* Cs4SrCaMg2Bi4 (space group I-42m, tetragonal): r2SCAN meta-GGA energy of formation -0.76 eV per atom